DFT results

A substitutionally disordered alloy of Zn$_{0.875}$Ni$_{0.125}$WO$_{4}$ (space group P2/c) was studied in r2SCAN+U, where its energy of mixing equals 0.2 meV per atom, its interaction parameter Ω equals 0.013 eV per shared site, its net spin moment m$_{s}$ equals 0.00 Bohr magnetons per atom, its D$_{calc}$ equals 7.91 g/cc and its volume expansion relative to Vegard's rule equals 0.0 %.

Within r2SCAN+U, tetragonal VMo$_{2}$O$_{6}$ (space group P4$_{2}$/mnm) is found to have a volume per atom of 11.0 A^3/atom.

MgHf2Pt2 (space group P4/mbm) was studied in DFT (r2SCAN), where its N(E$_{F}$) with SOC equals 0.58 per eV per atom and its atomization energy per atom with SOC equals 5.77 eV/atom.

tetragonal Ga$_{2}$TeSe$_{4}$ (101) (space group I4/m) (top layer Se, then Ga) was studied in r2SCAN+rVV10, where its E$_{CBM}$ − E$_{SS}$ (lowest unoccupied surface state) equals 0.11 eV and its mean of the two principal surface stresses (tension positive) equals -0.2 N/m.

Within r2SCAN with HSE06 band edges, orthorhombic PdF$_{4}$ (space group Fdd2) (remark: only lower bounds) is found to have a p-type pinning energy E$_{pin}$(p) − E$_{VBM}$ of -0.88 eV and an n-type doping limit below the CBM of -0.68 eV.

monoclinic Ag$_{2}$HgSnSe$_{3}$S (110) (space group Cm) (top layer half a plane of Hg, then Se, from the bulk band edges) was studied in r2SCAN+rVV10, where its ionisation energy equals 5.35 eV.

Within DFT (r2SCAN), cubic TmN (100) (space group Fm$\bar{3}$m) (top layer TmN, then TmN, from the bulk band edges) (remark: 4f levels left out) is found to have an ionisation energy of 3.53 eV.

Within hybrid DFT (HSE06), a vacant barium site in rhombohedral BaMg$_{3}$(CO$_{3}$)$_{4}$ (space group R32) (remark: further charges may be stable) is found to have a transition level ε(-2/-1) measured from the VBM of 0.91 eV and a transition level ε(-2/-1) measured down from the CBM of 5.90 eV.

A complex of silicon on the hafnium site and interstitial hydrogen in monoclinic HfO$_{2}$ (space group P2$_{1}$/c) was studied in PBE0, where its transition level ε(-1/+1) measured from the VBM equals 3.85 eV.

monoclinic Ba$_{2}$SnS$_{4}$ (space group P2$_{1}$/c) was studied in r2SCAN+rVV10, where its energy above the convex hull equals 0.0 meV per atom, its atomization energy per atom equals 4.60 eV/atom, its D$_{calc}$ equals 4.31 g/cc and its ΔE$_{f}$ with SOC equals -1.706 eV/atom. As measured, Ba2SnS4 (P21/c) has a density of 4.09 g/cm³ (α, monoclinic, directly measured density).

orthorhombic Mg$_{5}$In$_{2}$ (110) (space group Ibam) (top layer Mg, then In) was studied in DFT (r2SCAN), where its workfunction equals 3.86 eV.

Within r2SCAN+rVV10, orthorhombic MnRhBi$_{3}$ (130) (space group Cmmm) (top layer Bi, then Mn, Bi and Rh) is found to have a workfunction of 3.80 eV.